Simulation summary

Task: estimate the rev-vdW-DF2 result for TaI4 (space group P-1, #2).
Answer: minimum I-Ta distance 2.672 Å and closest Ta–Ta separation 2.956 Å

Q: What does rev-vdW-DF2//r²SCAN+rVV10 give for the reaction O-H* + Zr(NMe2)4 → O-Zr(NMe2)3* + HNMe2 (Zr(NMe2)4 = tetrakis(dimethylamido)zirconium) on hydroxylated monoclinic ZrO2(-111) with 4.5 bridging OH nm⁻² (1.33 nm² surface unit cell) (remark: r2SCAN+rVV10 missed its lab check on barriers; a lower path may exist)?
A: The transition-state energy relative to the separated reactants is -2.00 eV.

Task: estimate the ωB97M-V/SMD//B3LYP-D4 result for aqueous-phase scission of the gallium–arsenic bond in GaCl2(H2O)-AsH2 (a molecular model for GaAs) by HCl (3 additional explicit water molecules, 1 M preassociated etchant, incoming ligand binds to the metal first) (remark: this method missed its lab check; the change with temperature is unreliable; the metal has fewer neighbors than in many solids, so may react far more easily than its film; the metal may hold too few waters; ωB97M-V's barriers on metals are below measured ones).
Answer: effective activation Gibbs energy at 80 °C (maximum rise above the lowest preceding minimum, reactants included) 52.7 kJ/mol and log10 of the Eyring rate constant per bond (s⁻¹) at 80 °C and 1 M preassociated etchant 5.1

Q: What does HSE06-D3(BJ)//r²SCAN+rVV10 give for the etch step (*Ge)3GeCl + HCl(g) → (*Ge)2GeCl2 + *GeH (HCl breaking the Ge-Ge back bond) on Cl-terminated Ge(111) with one Cl per top-layer Ge atom (surface unit cell of 1.25 nm²) (remark: not checked against measurements)?
A: The pre-reaction adsorption energy, negative for a bound state is -0.16 eV and the E(product) − E(separated reactants) is 1.20 eV.

Task: estimate the DFT (r2SCAN) result for an O atom (bonded to 2 In, 1 Ga and 1 Zn; 2.86 Å from the defect) (the lower in shift of 2 such) at an O vacancy holding one H (charge +1; as H on metal; the missing O was bonded to 2 In and 1 Zn; nearest metals In at 2.1 Å, In at 2.1 Å, Zn at 2.2 Å, In at 3.2 Å and Zn at 3.2 Å) in amorphous In-Ga-Zn oxide (In:Ga:Zn = 5:1:3) (remark: not checked against measurements; a learned potential made the glass; without the cell's charged background, about 0.2 eV higher per unit of positive charge; with the core hole its sign may differ).
Answer: initial-state oxygen 1s core-electron binding energy minus its mean value in the film without defects 0.09 eV and initial-state chemical shift of the O 1s XPS binding energy from the same atom's defect-free value 0.07 eV

Task: estimate the r²SCAN ΔSCF result for the mean line of the regular O atoms 3 to 5.5 Å from the metal in the monoclinic HfO2(010) in a stack of monoclinic-phase HfO2(010) capacitor with Mo(110) electrodes and 5.6 excess O atoms per nm² (remark: one small model of the interface; the oxide's binding energies are probably too high).
Answer: O 1s XPS peak position in binding energy (EF = 0, calibrated to one measured peak) 531.07 eV

Q: What does ωB97M-V/SMD//B3LYP-D4 give for the third intermediate in the aqueous cleavage of the Si-O bond of SiF3-OB(OH)3⁻ (a cluster model of borosilicate glass) by acid hydrolysis with H3O⁺ (3 further explicit waters, etchant at 1 mol/L, associative path; at this point: adduct)?
A: The Si–O(leaving group) Wiberg bond index is 0.41, the IAO net charge q(Si) of the central atom is 2.02 e and the net atomic charge of the leaving O from IAO population analysis is -0.73 e.

Task: estimate the RPBE result for fcc Cu Σ3(112)[1-10] symmetrical tilt grain boundary with Ag solute (Γ = 1/0.63 atoms/nm²) (remark: only its sign in r2SCAN was checked against measurements).
Answer: solute-induced change in the work of separation per solute atom in the Rice-Wang model, lowest-energy site on either fracture surface (negative = embrittling) -0.44 eV